The (100) surface of Sn2Ge3C in No. 44 (7.8 Å film) was studied in r²SCAN, where its surface energy equals 0.65 J m-2. Within PBEsol+D3(BJ), arsenic incorporated on the selenium sublattice in BeCu2GeSe4 in No. 121 (1 in 16) is found to have a DOS within ~0.4 eV of E_F of 0.266 states/eV per atom.